First-principles data

Task: estimate the PBEsol result for C2Hf3N2Ta (space group P4/mmm, #123).
Answer: B0 288 GPa

Task: estimate the r2SCAN result for Ni3PdO4 (nickel palladium oxide) (space group Fmmm, #69).
Answer: B0 205 GPa

Q: What does optPBE-vdW give for BaCd2O3 (barium cadmium oxide) (space group P-3m1, #164)?
A: The B0 is 98 GPa.

Q: What does PET-OMAD-S (machine-learned potential) give for divanadium hydride (space group C222, #21)?
A: The B0 is 185 GPa.
Experimentally, VH0.5 (alloy) has a bulk modulus of 193.5 GPa (298 K, DAC XRD compression).